When orthorhombic ordered In0.8Al0.2P0.6As0.4 [#44] is calculated with r2SCAN, the V/N is 25.6 Å3/atom.
We ran HSE06 on a (110)-oriented film of Y2NiZn (~10 Å thick) and found that its calculated band gap is 0.00 eV.
When the (010) surface of Y2RhSn [P21/m] (5.8 Å film) is calculated with r²SCAN+SOC, the E_vac − E_F is 3.32 eV.
We ran r2SCAN on the (110) tetragonal Ti4NiZn surface [#123] (8.4 Å thick film) and found that its E_vac − E_F is 3.99 eV.
When Al substituting for Sn in Hf2SnS3Se3 [P3m1] (1 in 4) is calculated with rMS-RPBEl (remark: doubtful: it includes the strain energy of another functional's geometry), the energy of substitution is -0.39 eV.
We ran HSE06 on orthorhombic LaSc2Ga4 [#71] and found that its calculated band gap is 0.00 eV.
When the point defect As_N in tetragonal Sr2RhPtN [#123] (substituted fraction x = 1/6) is calculated with PBEsol, the energy of substitution is 2.56 eV.
We ran HSE12 on orthorhombic samarium oxyfluoride (SmOF) [#62] and found that its total magnetic moment per atom is 1.67 μB per atom.
We ran r2SCAN on the (001) monoclinic W3GaAl3Ge2 surface [#5] (13.3 Å thick film) and found that its surface formation energy is 2.05 J m-2.
When the (10-10) surface of Y3PtIn3Sn2 [P-62m] (13.0 Å film) is calculated with PBEsol, the calculated band gap is 0.00 eV.
We ran HSE06+D3(BJ) on a sheet of Hf2TaSe6 [R-3] (1 layer) (remark: doubtful) and found that its E_vac − E_F is 4.92 eV.
We ran HSE06 on the (001) orthorhombic UTcC2 surface [#62] (16.4 Å thick film) and found that its calculated band gap is 0.00 eV.
When a sheet of PbCdBr2I2 [C2/m] (2 layers) is calculated with HSE06+D3(BJ) (remark: doubtful), the electron effective mass is 0.37 mₑ.
We ran r²SCAN+D3(BJ) on a sheet of HfZr2NbS8 [C2/m] (1 layer) and found that its E_vac − E_F is 5.51 eV.
We ran PBEsol on the point defect Sn_Hf in monoclinic Ca3Hf2TaN6 [#12] (substituted fraction x = 1/6) (remark: doubtful: it relaxed to a cell whose proportions differ from the given one's by over 8%) and found that its average DOS within approximately ±0.4 eV of the Fermi level is 0.165 states/eV per atom.
When the (110) surface of MgZrIrIn [F-43m] (6.9 Å film) is calculated with MACE-MPA-0 (machine-learned potential), the surface formation energy is 1.12 J m-2.
We ran r2SCAN on Sc substituting for La (3-fold site) in LaB2C [R-3m] (1 in 6) and found that its average DOS within approximately ±0.4 eV of the Fermi level is 0.259 states/eV per atom.
We ran HSE06 on the (110) surface of Y2PdAg [P4/mmm] (5.0 Å film) and found that its average DOS within approximately ±0.2 eV of the Fermi level is 0.773 states/eV per atom.
When tetragonal MgCoPd6 [#123] is calculated with WC, the average DOS within approximately ±0.4 eV of the Fermi level is 1.103 states/eV per atom, the spin polarisation of the electronic states near the Fermi level is -32.68 % and the largest atomic spin magnetic moment is 2.049 μ_B.
We ran HSE06 on the point defect V_Au^{0} in tetragonal ScAu4Zn3 [#123] (calculated in a cell of 32 atoms) and found that its average DOS within approximately ±0.4 eV of the Fermi level is 0.310 states/eV per atom.
When a neutral Al-on-Sn antisite (4-fold site) in La2Ir4AlSn3 [P-4m2] (30-atom cell, from the pure elements) is calculated with r2SCAN, the E_f is -0.70 eV.
When MnWB4 [P21/m] is calculated with LDA (remark: doubtful: it includes the strain energy of another functional's geometry), the E_mix (ref. MnB2 and WB2, both R-3m) is 97.68 meV atom⁻¹.
When tetragonal Hf2NbAl [#123] is calculated with optPBE-vdW, the average DOS within approximately ±0.4 eV of the Fermi level is 1.021 states/eV per atom.
When the point defect Sn_In in orthorhombic La2InBi5 [#65] (substituted fraction x = 1/4) is calculated with HSE06, the energy of substitution is 0.07 eV.
We ran LDA on Cr2Ru4BeSn [P4/mmm] (remark: doubtful) and found that its calculated band gap is 0.00 eV.
We ran optPBE-vdW on hexagonal Fe3Ge (remark: doubtful: it includes the strain energy of another functional's geometry) and found that its E_f is -0.05 eV per atom.
When tetragonal SrAu4ZnIn [#119] is calculated with HSE06, the average DOS within approximately ±0.2 eV of the Fermi level is 0.330 states/eV per atom.
When the point defect Bi_Sr^{0} in monoclinic Sr2LuBiO6 [#12] (30-site supercell, all Δμ = 0 relative to the elemental phases) is calculated with r2SCAN, the E_f is 5.04 eV.
When orthorhombic Ta4Au [#69] is calculated with EAM (force field) (remark: doubtful: it relaxed to a cell whose proportions differ from the given one's by over 8%), the compression modulus is 168 GPa.
We ran PBEsol on the point defect La_Ba in tetragonal Ba2SrGa [#123] (substituted fraction x = 1/16) and found that its energy of substitution is 0.14 eV.
When the (11-20) hexagonal Mo2GaB surface [#194] (7.7 Å thick film) is calculated with r2SCAN, the surface formation energy is 2.89 J m-2.
When the (11-20) rhombohedral RbDyO2 surface [#166] (3.5 Å thick film) is calculated with PET-OMat-S (machine-learned potential), the surface formation energy is 0.66 J m-2.